DFT results

[G₀W₀@r2SCAN] VBO4 (space group I-4): theoretical least direct gap by G0W0 with spin-orbit coupling = 5.30 eV, theoretical excess of the least direct gap over the band gap by G0W0 with spin-orbit coupling = 0.00 eV
[HSE06] chalcopyrite CuBS2: complexity factor of the holes in HSE06 = 0.9, hole mass in HSE06, in the lightest direction = 0.70 mₑ, hole mass in HSE06, in the heaviest direction = 0.94 mₑ, least vertical distance from the holes' band to the next, near its edge, in HSE06 = 0.24 eV, assured complexity factor of the holes in HSE06 = 0.9, assured density-of-states mass of the holes in HSE06 = 0.80 mₑ